Calculated properties

Cu₃PTe₄ (P4̄3m, cubic) by PBEsol → incompressibility 63 GPa
Al₅Ru (P4/mmm, tetragonal) by MACE-MPA-0 (machine-learned potential) → incompressibility 100 GPa